Simulation summary

[CCSD(T)//ωB97X-D3(BJ)] dipolar dissociation (DD) channel e⁻ + CH₂I → H⁻ + [CHI]⁺ + e⁻ (gas phase) (remark: not checked against measurements): thermochemical threshold energy at 0 K = 12.19 eV
[DFT-LDA] magnesium- and zirconium-codoped wurtzite Al₀.₇₅Sc₀.₂₅N, with 4.17% and 4.17% of cation sites occupied, respectively, zero external stress, random alloy modelled by one Al₃₂Sc₁₂Zr₂Mg₂N₄₈ SQS, no domain walls (remark: the same calculation in r2SCAN+rVV10 missed its lab check): piezoelectric constant d33 = 26.7 pm/V, piezoelectric constant d31 = -9.7 pm/V, piezoelectric constant d15 = -3.1 pm/V, piezoelectric constant d33,f of a clamped film (along c) = 13.45 pm/V
[LAK on r²SCAN geometries] amorphous Ga-Zn oxide (Ga:Zn = 5:1), O atom (bonded to 2 Ga and 1 Zn; 2.63 Å from the defect) at interstitial H (charge -1; as a hydroxyl; nearest metals Ga at 2.4 Å, Ga at 2.6 Å, Ga at 2.6 Å, Ga at 2.8 Å and Zn at 2.8 Å) (remark: such values missed their lab check; a learned potential made the glass; it may ionize in a larger cell; metals trap two of the electrons, and in HSE06 such forms are almost never as stable as charge +1; includes a lasting rearrangement of the glass): quadrupole coupling C_Q of ¹⁷O = 4.97 MHz
[r²SCAN+rVV10] (111) surface of iridium with 25% of its fcc hollows occupied by oxygen in a 2×2 superstructure, C atom (in C4O4W; bonded to O and W; one of 3 alike) of reacted W(CO)6 (split into C4O4W (on Ir and O) and 2 × CO (on Ir)), adsorbed at an areal density of 0.98/nm² (remark: other products may be lower): bond length C-O = 1.14 Å, bond length C-W = 2.00 Å, height above the adsorbate-free surface's top heavy atom = 2.1 Å